When the band of the skeletal bend at CH bonded to two C (the 3rd highest in wavenumber of 3 such; one mode per cell) at the reacting site after the step N-H* + SiPh(OMe)3 → N-SiPh(OMe)2* + MeOH on β-Si3N4(0001) covered with NH2 (6.0 nm⁻²) and NH (6.0 nm⁻²) (simulation cell of 1.5 nm²) is calculated with r²SCAN+rVV10 (remark: not checked against measurements; the product may have lower forms; less sure, as it couples to atoms that were held), the per-cell infrared absorption intensity for light polarized normal to the surface is 3.7 km/mol.